Computed values

compound	symmetry	theory	calculated smallest direct gap [eV]
Ga2Ti2O7	P21/c	r²SCAN	3.791